First-principles data

With r2SCAN meta-GGA, we obtain for the silver palladium fluoride Ag4PdF7 in P1 a stiffness matrix element C24 of 1.0 GPa, a stiffness matrix element C25 of 0.9 GPa, a stiffness matrix element C26 of 10.2 GPa, a stiffness matrix element C34 of 2.1 GPa, a stiffness matrix element C35 of 4.9 GPa and a stiffness matrix element C36 of 0.5 GPa. With r2SCAN + spin-orbit coupling, we obtain for MnNb(PO4)2 in P21/m a m_orb(Nb) for M ∥ [1 0 −0.54] of -0.053 μB and a m_orb(Nb) for M ∥ [1 0 0.45] of -0.017 μB. With r2SCAN+U, we obtain for the copper manganese tantalum oxide CuMnTaO6 in P42nm a formation energy from the elements of -2.00 eV atom⁻¹. With r2SCAN meta-GGA, we obtain for intermetallic Y2Sn5 in Pmmn a formation energy from the elements of -0.55 eV atom⁻¹. With r2SCAN meta-GGA, we obtain for Fr2NaAsO4 in P21/m a mh* (∥ b) of 4.1 m_e, a hole effective mass at 2 degrees from the direction perpendicular to the bc plane of 9.6 m_e and an effective hole mass along a direction tilted 2° from the c axis of 39 m_e. With HSE06 hybrid DFT, we obtain for C4H8N10O2 in P-1 a calculated band gap of 3.11 eV. With r2SCAN meta-GGA, we obtain for Pd14GaTe in Amm2 a formation energy from the elements of -0.12 eV atom⁻¹. Calculations on intermetallic SrAgAu10 in Pmmm with r2SCAN meta-GGA yield a V/N of 20.6 Å³/atom. With r2SCAN meta-GGA, we obtain for beta-potassium hexafluoroaluminate in I4/m a ΔE_hull of 0.0 meV atom⁻¹, a cohesive energy Ec of 4.58 eV atom⁻¹ and a ρ_calc of 2.84 g/cm^3. With r2SCAN meta-GGA, we obtain for the rubidium zinc hydride Rb2ZnH4 in Pnma a B/G ratio of 1.50, a longitudinal speed of sound of 3.22 km/s, a speed of sound (transverse waves) of 1.92 km/s, a Debye velocity of 2.12 km/s, a Debye temp. of 239 K and a lower limit of lattice thermal conductivity of 0.56 W m-1 K-1. With r2SCAN+rVV10, we obtain for CaLa2Te2 in P4/mbm a net magnetization of 0.00 μ_B/atom. Calculations on intermetallic LaScZn2 in P4/mmm with r2SCAN meta-GGA yield a maximum ρλ over the transport axes of 23.5 ×10⁻¹⁶ Ω m² and a transport spin polarization of -36 %.